DFT results

* MgTi2O4 [I41/amd], neutral Ti monovacancy (V_Ti), 28-atom simulation cell: DFT (PBEsol) density of states within about 0.4 eV of the Fermi energy 0.469 states/eV per atom